Calculated properties

| crystal | space group | case | theory | remark | formation energy per atom [eV/atom] | measured |
|---|---|---|---|---|---|---|
| TaIr3 | I4/mmm | - | DFT-r2SCAN | - | -0.7 | - |
| PdCs2Te2 | Immm, no. 71 | - | DFT-HSE06 | doubtful: it includes the strain energy of another functional's geometry | -1.0 | - |
| In4AgTi5 | P4/mmm, no. 123 | - | DFT-r2SCAN | - | -0.2 | - |
| NiPt2Y | P4/mmm, no. 123 | - | DFT (LDA) | - | -0.8 | - |
| MgCuO2 | Cmme | - | RPA@r2SCAN | - | -1.8 | - |
| Mo2Sr2CP2 | C2/m, no. 12 | - | DFT-r2SCAN | - | -0.7 | - |
| In2LaKCl6 | R3, no. 146 | - | DFT-HSE06 | - | -1.8 | - |
| AlIn5Sb6 | Pm, no. 6 | - | DFT (LDA) | doubtful: it includes the strain energy of another functional's geometry | -0.1 | - |
| Mg2AgAu3Cu10 | Cm | - | DFT-PBEsol | - | 0.0 | - |
| Al4CuNiMo2 | Amm2, no. 38 | - | DFT-PBEsol | - | -0.2 | - |
| Ga2InY2N5 | I4mm, no. 107 | - | PET-OMAD-S (machine-learned potential) | - | -0.7 | - |
| CsCl-type ZrPt | - | - | PET-OMat-S (machine-learned potential) | - | -0.9 | ZrPt (Cmcm): formation enthalpy = -190 kJ/mol |
| TiW6Ta | P4/mmm, no. 123 | - | DFT-r2SCAN | - | -0.1 | - |
| CoRhSr2N | P4/mmm, no. 123 | - | MS0 | doubtful: the cell isn't fully relaxed | -0.1 | - |
| ZrAgAl | P-62m | - | PET-OMAD-S (machine-learned potential) | - | -0.3 | - |
| Pb3S2Te | P-3m1, no. 164 | ordered P-3m1 structure with 17% unlike-atom pairs | DFT-HSE06 | - | -0.5 | - |